{"formula": "melt-quenched amorphous InGaZnO₄ (quench rate 270 K/ps)", "case": "96 O atoms, defect-free, melt-quenched sample 3", "xc": "LAK on r2SCAN geometries", "remark": "such values missed their lab check; a learned potential made the glass", "absolute oxygen-17 quadrupolar coupling C_Q averaged over all oxygen atoms [MHz]": 3.56, "magnitude of the ¹⁷O quadrupole coupling constant C_Q averaged over the 48 atoms with 3 metal nearest neighbors [MHz]": 4.60, "magnitude of the ¹⁷O quadrupole coupling constant C_Q averaged over the 47 atoms with 4 metal nearest neighbors [MHz]": 2.43}
{"formula": "D019 ZrNi₃", "sg": "P6₃/mmc, no. 194", "case": "at the r2SCAN equilibrium geometry", "xc": "PBEsol + Boltzmann transport with a constant mean free path", "remark": "the same calculation in r2SCAN missed its lab check; so anisotropic that a polycrystal's value can lie far from the mean", "apparent carrier concentration from the magnitude of the mean Hall coefficient at 295 K [×10²² cm⁻³]": 3.39, "Hall-effect mobility at 295 K per nm of carrier mean free path [cm2/V·s]": 0.635}
{"formula": "bare Cu(111)", "case": "ordered monolayer of the carboxylic acid C7H6O2 (R-COOH → RCOO* + ½ H2, R = phenyl)", "xc": "rev-vdW-DF2", "remark": "not checked against measurements; a small difference, which magnifies errors", "differential reaction energy per molecule from 3.64 to 4.55 molecules/nm² (negative = favorable) [eV]": -1.5, "differential reaction energy per molecule from 4.55 to 5.21 molecules/nm² (negative = favorable) [eV]": 0.2}
{"formula": "MoOCl₄* → MoCl₄* + O* on Mo(110) precovered with 10.7 H/nm²", "case": "A = 1.12 nm²", "xc": "r2SCAN+rVV10//rev-vdW-DF2", "remark": "the same calculation in rev-vdW-DF2 missed its lab check on clean surfaces' barriers; the layer rearranges into a higher form than its reference, and a lower one may exist; no saddle, as the path falls straight to the products", "maximum energy along the proposed reaction path, relative to the gas-phase reactant [eV]": -4.89}
{"formula": "amorphous HfO2 with 6.7 OH per nm²", "case": "surface O atom (bonded to H and Hf, and to Zr of the adsorbate; donating an H bond to O; level with the adsorbate-free surface's top heavy atom) beside intact adsorbed ZrCp(NMe2)3, coverage 0.84 per nm²", "xc": "r2SCAN on r2SCAN+rVV10 geometries", "remark": "one small patch, and a learned potential made the glass; a bond of the surface opens", "ground-state partial charge on O from Bader analysis [e]": -1.33, "atoms-in-molecules (AIM) charge on O with the core vacancy present and its charge counted [e]": -0.91}
{"formula": "Si0.5Ge0.5(100)-(2×1), with one H on each dimer atom", "case": "etch step (*Ge)2(*SiH)GeH + O(g) → (*Ge)2(*SiH)Ge• + OH(g) (O• taking H), 1.22 nm² cell", "xc": "HSE06-D3(BJ)//r2SCAN+rVV10", "remark": "not checked against measurements; a structure isn't fully relaxed; one random arrangement of the alloy; other bonds change too", "relative energy of the adsorbed product state (separated reactants = 0) [eV]": -3.67, "E_des of the gaseous product [eV]": 2.23}
{"formula": "amorphous Ta2O5 with 4.7 OH per nm²", "case": "reaction O-H* + Ru(EtCp)2 → O-Ru(EtCp)* + EtCpH (Ru(EtCp)2 = bis(ethylcyclopentadienyl)ruthenium) at a full inhibitor layer of acetylacetone (enol) (bound by Hacac + OH* → C5H7O2* + H2O; 3.1 per nm²), 1.27 nm² cell, gas at 10 Pa", "xc": "transition-state theory on r2SCAN+rVV10", "remark": "not checked against measurements; crowded by its periodic images; no saddle was found; one patch of a glass that a learned potential made; the products lie above the transition state; the slab has a lower form; with estimated vibrations", "log10 of the site-normalised net rate (s⁻¹) at 150 °C, parallel reactions not considered": -15.1, "log10 of the site-normalised net rate (s⁻¹) at 250 °C, parallel reactions not considered": -12.6, "log10 of the site-normalised net rate (s⁻¹) at 350 °C, parallel reactions not considered": -10.8}
{"formula": "iridium", "sg": "Fm3̄m, no. 225", "case": "suspended (111)-oriented film, 0.44 nm in thickness,, 2-atomic-layer film with current flowing along [12̄1] at 300 K", "xc": "RPBE on rescaled r2SCAN geometries", "remark": "not checked against measurements", "width-normalised Sharvin conductance G_Sh/W [G₀/nm]": 12.0, "Sharvin conductance per unit area [×10¹⁵ S/m²]": 2.07, "ballistic conductance per area normalized to the bulk value": 1.05, "conductivity normalised by its bulk value at the same constant τ": 0.721}
{"formula": "bare C54-TiSi2(001)", "case": "tricarbonyl(trimethylenemethane)ruthenium adsorbed, 1.57 nm² cell", "xc": "transition-state theory on optB88-vdW//r2SCAN+rVV10", "remark": "not checked against measurements; the slab has a lower form", "activation energy of non-dissociative desorption at 250 °C (Arrhenius) [eV]": 2.65, "log10 of the rate constant for non-dissociative desorption in s⁻¹ at 150 °C": -10.8, "log10 of the rate constant for non-dissociative desorption in s⁻¹ at 250 °C": -4.7, "log10 of the rate constant for non-dissociative desorption in s⁻¹ at 350 °C": -0.6, "log10 of the rate constant for non-dissociative desorption in s⁻¹ at 450 °C": 2.3}
{"formula": "halite-type Al₀.₈₃Sc₀.₁₇N with indium replacing 2.08% of the host cations", "case": "zero pressure, one Al₃₉Sc₈InN₄₈ SQS", "xc": "r2SCAN+rVV10", "remark": "not checked against measurements", "a [angstrom]": 4.143}
{"formula": "[Sn(C₂H₆O₇P₂)(H₂O)₂](aq)", "case": "seesaw, singlet, ligand bound by 2 phosphoryl O, protonated at alcohol O and phosphoryl O ×2; ligand, in any protonation state: 1-hydroxyethane-1,1-diphosphonate", "xc": "B3LYP-D4/C-PCM with 12 explicit outer waters", "avg. d(Sn–O_phosphoryl) [angstrom]": 2.182, "average Sn–OH₂ bond length [angstrom]": 2.503, "hydrogen-bond number N_HB (donor: solute, acceptor: outer waters)": 5, "number of hydrogen bonds accepted from outer-sphere water molecules": 8}
{"formula": "Co(CO) adsorbed on the Si-terminated CoSi₂(111) surface", "xc": "r2SCAN+rVV10//rev-vdW-DF2", "remark": "the same calculation in rev-vdW-DF2 missed its lab check", "formation energy referenced to solid Co and gas-phase CH₄, H₂O and H₂ [eV]": 0.84}
{"formula": "cubic indium oxide", "case": "Va_In center, In site surrounded by 6 O atoms averaging 2.19 Å away, m_tot(q = 0) = 1 μB, m_tot(q = -1) = 0 μB", "xc": "DFT (r2SCAN)", "remark": "one charge is never the lowest (negative U); a lower electronic state was found; such values missed their lab check", "E_rel (q = 0, from the q = -1 geometry) [eV]": 0.95, "electron–phonon coupling strength (Huang–Rhys factor) in charge state 0, from the geometry of charge state -1": 28, "accepting-mode phonon energy ħΩ for charge state 0, along the 0/-1 configuration coordinate [meV]": 29, "E_rel (q = -1, from the q = 0 geometry) [eV]": 1.21, "electron–phonon coupling strength (Huang–Rhys factor) in charge state -1, from the geometry of charge state 0": 38, "accepting-mode phonon energy ħΩ for charge state -1, along the 0/-1 configuration coordinate [meV]": 29}
{"formula": "compacted SiO₂ glass", "case": "reaction Si-O + HF → Si-F + H-O of one molecule with one Si-O bond, encounter complex before reaction at one typical 1.63 Å bond, first shell of attacked Si: 4 O, of departing O: 2 Si, angle at O 148°", "xc": "r2SCAN+rVV10", "remark": "the glass is a bond-switching model", "Si···O separation of the attacked centre and the leaving atom [angstrom]": 1.67, "d(Si–F) between the attacked atom and the F from the molecule [angstrom]": 2.55, "interatomic distance between the reacting molecule's F and the migrating H [angstrom]": 0.97, "O···H distance (leaving atom to transferred atom) [angstrom]": 1.55}
{"formula": "amorphous Si₃N₄ with surface densities of 4.3 NH₂ and 4.3 NH per nm²", "case": "reaction benzotriazole → C6H4N3* + H* (by N-H scission, opening one of the surface's Si-N bonds), supercell area of 1.16 nm²", "xc": "HSE06-D3(BJ)//r2SCAN+rVV10", "remark": "r2SCAN+rVV10 missed its lab check on barriers; its edge-sharing tetrahedra may be unusually reactive; one patch of a glass that a learned potential made; the slab has a lower form", "E_a from the adsorbed state [eV]": 0.52, "apparent activation energy relative to the separated reactants [eV]": -0.64}
{"formula": "c-boron arsenide", "case": "In_B center, electrically neutral", "xc": "DFT (r2SCAN)", "In displacement from the ideal lattice site [angstrom]": 0.00}